Simulation summary

r²SCAN+rVV10 gives the (10-12) surface of SrBi2O6 (P-31m) a surface energy γ of 1.19 J m⁻².
r2SCAN meta-GGA gives MgSbF₅ (C2/c) a theoretical density of 4.02 g/cm³, a decomposition energy (negative if stable) of 70 meV per atom and an E_coh per atom of 4.23 eV/atom.
r²SCAN+rVV10 predicts that GaSn₂Bi(022̄1) surface (R3m) has a surface energy γ of 0.69 J m⁻².
optB86b-vdW predicts that La₅IrSe₄ (I4/mmm) has a volume of 27.7 Å³/atom.
strained cells' levels (r²SCAN, without spin-orbit coupling) gives BiSb₃Te₆ (R3m) (temperature: 600, bands: hse06, carriers: electrons, doping: 19) an electron deformation potential of 3.8 eV.
r2SCAN meta-GGA predicts that the (010) surface of Ni8Rh3 (C2/m) has a work function φ of 4.87 eV.
r²SCAN+U+rVV10 gives LuCuO₃(111) surface (Pnma) (remark: may be polar) a surface energy γ of 1.75 J m⁻².
r2SCAN meta-GGA gives 1T-SiS2 (P-3m1) an E_form of -0.63 eV/atom. In experiments on SiS2 (Ibam), the formation enthalpy is -250.6 kJ/mol (298 K).
an independent-particle absorption spectrum (r²SCAN, shifted to HSE06's gap) gives LuAlO3 (Pnma) a calculated optical absorption edge minus bandgap of 0.05 eV, a birefringence at 589 nm of 0.032 and a refractive index at 589 nm of 1.94. When LuAlO3 (Pnma) is measured, the refractive index is 1.94 (single crystal, at 365 nm, Ce-activated).
r2SCAN meta-GGA predicts that stannite-type CuZn₂InSe₄ has a theoretical density of 5.49 g/cm³, a decomposition energy (negative if stable) of 5 meV per atom and an E_coh per atom of 3.12 eV/atom.
r²SCAN, intrinsic part, bands filled at 300 K predicts that LuPdSn (P-62m) has an unconventional spin Hall conductivity (r²SCAN, spin polarisation along the spin flow) of 168 ħ/e S/cm and a spin-Hall conductivity (SHC) at the r²SCAN level of 119 ħ/e S/cm.
HSE06, with r²SCAN's spin-orbit correction gives ZrGeTe4 (Cmc21) a calculated bandgap of the photodiode absorber of 0.65 eV.